Computed values

We ran TM on the Br_{S} defect (site 1 of 3) in SnHfS3Se [Imm2] (1 in 12) (remark: doubtful: it includes the strain energy of another functional's geometry) and found that its ΔE_sub is -0.55 eV.
We ran r²SCAN+D3(BJ) on the Se_{I} defect in a sheet of RhClI2 (1 in 16) (remark: doubtful: it includes the strain energy of another functional's geometry) and found that its ΔE_sub is 0.80 eV.
When the Fe_{Hg} defect in wurtz-stannite HgCu2SiS4 (1 in 4) is calculated with r²SCAN, the ΔE_sub is -0.53 eV.
When the Ni_{Co} defect (14-fold site) in Al6Co5 [C2/m] (1 in 15) is calculated with optB86b-vdW (remark: doubtful: it includes the strain energy of another functional's geometry), the ΔE_sub is -0.02 eV.
We ran MACE-MPA-0 (machine-learned potential) on the Pt_{Zn} defect in LN-type zinc metatitanate (1 in 8) and found that its ΔE_sub is 3.98 eV.
When Ni substituting for Fe in Sr3Fe3Si2SbO14 [P321] (1 in 6) is calculated with r²SCAN+rVV10 (remark: not the ground state), the ΔE_sub is 2.11 eV.
We ran r²SCAN+SOC on the P_{Te} defect in Zr7Te [Fm-3m] (1 in 4) (remark: doubtful: it includes the strain energy of another functional's geometry) and found that its ΔE_sub is 0.18 eV.
When Se substituting for As (site 4 of 4) in In7GaAs4Sb4 [Pm] (1 in 8) is calculated with HSE06 (remark: doubtful: it includes the strain energy of another functional's geometry), the ΔE_sub is -0.09 eV.